Calculated properties

GGA-PBE predicts that CuCrAsBr (R3m) has a net moment of 0.75 μB/atom.
TPSS predicts that CoFe (R-3m) has a net moment of 2.07 μB/atom. Experiment gives CoFe (Pm-3m) a saturation moment per atom of 2.5 μB (0 K).
GGA-PBE predicts that Ga3Cd2CoHo (P-4m2) (under biaxial strain of +3% in the (001) plane) has a net moment of 0.51 μB/atom.
r²SCAN gives VZrBa2S6 (P-3m1) a net moment of 0.00 μB/atom.
GGA-PBEsol gives SnCoCu2Se4 (Fmm2) (at 1.5 GPa) a net moment of 0.00 μB/atom.
WC gives PbGaAg4Mn2 (R-3m) a net moment of 1.06 μB/atom.
GGA-PBEsol gives NaMnO2 (P-1) (-3% biaxial strain in the (001) plane, other dimensions held) a net moment of 0.00 μB/atom.
r²SCAN gives NiCo2Ru2 (R3m) a net moment of 0.94 μB/atom.
optB88-vdW predicts that NiPdCoMn3 (P4mm) has a net moment of 2.24 μB/atom.
GGA-PBEsol gives Co3SeSn2Te (R3m) a net moment of 0.09 μB/atom.
GGA-PBE predicts that Ni9Fe2Mn (P-3m1) (under biaxial strain of -3% in the (0001) plane) has a net moment of 1.17 μB/atom.
RPBE gives stannite Cu2MnSnSe4 (I-42m) a net moment of 0.59 μB/atom.